When Sr2GaTaO6 (Fm-3m) is calculated with r²SCAN (remark: has imaginary modes; without LO-TO splitting), the highest zone-center phonon frequency is 870 cm⁻¹.
When Ba3Y2Cu2PtO10 (C2/m) is calculated with r²SCAN (remark: without LO-TO splitting), the highest zone-center phonon frequency is 633 cm⁻¹.
When Mn2CrS6 (C2/m) is calculated with r²SCAN+rVV10 (remark: has imaginary modes; without LO-TO splitting), the highest zone-center phonon frequency is 360 cm⁻¹.
When MgTe6O13 (R-3) is calculated with r²SCAN (remark: without LO-TO splitting), the highest zone-center phonon frequency is 792 cm⁻¹.
When SbO2F (Cc) is calculated with r²SCAN (remark: without LO-TO splitting), the highest zone-center phonon frequency is 894 cm⁻¹.
When MgGa4O7 (C2/c) is calculated with r²SCAN (remark: without LO-TO splitting), the highest zone-center phonon frequency is 797 cm⁻¹.
When SrLa2SnN4 (Cmcm) is calculated with r²SCAN (remark: has imaginary modes; without LO-TO splitting), the highest zone-center phonon frequency is 701 cm⁻¹.
We ran r²SCAN on LaRu2Si2 (I4/mmm) (remark: without LO-TO splitting) and found that its highest zone-center phonon frequency is 395 cm⁻¹.
We ran r²SCAN on Ti2Sn (P6_3/mmc) (remark: without LO-TO splitting) and found that its highest zone-center phonon frequency is 284 cm⁻¹.
When Mn3GaN (Pm-3m) is calculated with r²SCAN (remark: has imaginary modes; without LO-TO splitting), the highest zone-center phonon frequency is 584 cm⁻¹.
We ran r²SCAN on IrBiP (P2_1/c) (remark: without LO-TO splitting) and found that its highest zone-center phonon frequency is 454 cm⁻¹.
When Sr4MnSn3O12 (Im-3m) is calculated with r²SCAN+U (remark: has imaginary modes; without LO-TO splitting), the highest zone-center phonon frequency is 835 cm⁻¹.